{"formula": "C2GaHf4Se", "sg": "P-6m2", "case": "neutral missing hafnium atom (v_{Hf}) (site 1 of 2), 32-atom simulation cell", "xc": "DFT-HSE06", "mean density of states in a window of roughly ±0.4 eV centred on EF [states/eV per atom]": 0.235}
{"formula": "FeNi2S4", "sg": "I41/amd", "case": "Mn substituting for Ni, 1 in 8", "xc": "DFT-r2SCAN", "remark": "doubtful", "mean density of states in a window of roughly ±0.4 eV centred on EF [states/eV per atom]": 0.407, "spin polarization around the Fermi energy [%]": -32.01, "net spin magnetisation per cell [Bohr magnetons]": 7.939, "maximum local spin moment [Bohr magnetons]": 3.094}
{"formula": "GaGeSb", "sg": "R-3m", "case": "neutral gallium-on-antimony antisite defect (Ga_{Sb}), 24-atom simulation cell", "xc": "DFT-r2SCAN", "mean density of states in a window of roughly ±0.4 eV centred on EF [states/eV per atom]": 0.205}
{"formula": "Nb5PdTa2", "sg": "I4/mmm", "case": "neutral niobium-on-palladium antisite defect (Nb_{Pd}), 32-atom simulation cell", "xc": "DFT-PBEsol", "mean density of states in a window of roughly ±0.4 eV centred on EF [states/eV per atom]": 1.063}
{"formula": "In5Se6Sn", "sg": "P-1", "case": "short dopant–dopant distance", "xc": "rMS-RPBEl", "mean density of states in a window of roughly ±0.4 eV centred on EF [states/eV per atom]": 0.097}
{"formula": "AgMgPdSr", "sg": "R3m", "case": "nickel substitutional on palladium (Ni_{Pd}), 1/8 substitution", "xc": "DFT-r2SCAN", "mean density of states in a window of roughly ±0.4 eV centred on EF [states/eV per atom]": 0.381}
{"formula": "CdDyNi4", "sg": "F-43m", "xc": "HSE12s", "remark": "not the ground state", "mean density of states in a window of roughly ±0.4 eV centred on EF [states/eV per atom]": 0.815, "spin polarization around the Fermi energy [%]": -59.38, "maximum local spin moment [Bohr magnetons]": 4.440}
{"formula": "HfNb2S8Sn", "sg": "P2/m", "case": "neutral missing sulfur atom (v_{S}) (next to 1 Hf and 2 Nb), 24-atom simulation cell", "xc": "r2SCAN+rVV10", "mean density of states in a window of roughly ±0.4 eV centred on EF [states/eV per atom]": 0.343}
{"formula": "Sc3Co2In4", "sg": "P-6", "xc": "SOGGA11", "mean density of states in a window of roughly ±0.4 eV centred on EF [states/eV per atom]": 0.627, "spin polarization around the Fermi energy [%]": -10.98, "maximum local spin moment [Bohr magnetons]": 0.503}
{"formula": "CaPd6Ta", "sg": "P4/mmm", "case": "indium substitutional on palladium (In_{Pd}) (next to 4 Ca and 8 Pd), 1/24 substitution", "xc": "DFT-HSE06", "remark": "doubtful", "mean density of states in a window of roughly ±0.4 eV centred on EF [states/eV per atom]": 0.132}
{"formula": "NSc4Sn2", "sg": "I4/mmm", "xc": "DFT-r2SCAN", "mean density of states in a window of roughly ±0.4 eV centred on EF [states/eV per atom]": 0.647}
{"formula": "In9Rh2", "sg": "P21/c", "xc": "SOGGA", "mean density of states in a window of roughly ±0.4 eV centred on EF [states/eV per atom]": 0.345}
{"formula": "AsAu3Ba2Sn4", "sg": "P-4m2", "xc": "DFT-HSE06", "mean density of states in a window of roughly ±0.4 eV centred on EF [states/eV per atom]": 0.338}
{"formula": "ScGe2BiTe5", "sg": "R3m", "case": "Al substituting for Ge (site 1 of 2), 12.5% Al", "xc": "rev-vdW-DF2", "mean density of states in a window of roughly ±0.4 eV centred on EF [states/eV per atom]": 0.323}
{"formula": "D0c AlPt3", "xc": "DFT-HSE06", "mean density of states in a window of roughly ±0.4 eV centred on EF [states/eV per atom]": 0.390}
{"formula": "Cu4KS3", "sg": "P4/mmm", "case": "neutral missing copper atom (v_{Cu}), 32-atom simulation cell", "xc": "DFT-HSE06", "mean density of states in a window of roughly ±0.4 eV centred on EF [states/eV per atom]": 0.399}